Computed values

When HfZrCN (R3m) is calculated with PBE (remark: doubtful: it includes the strain energy of another functional's geometry), the ΔE relative to P2/m (form 1) is -2.810 meV/atom.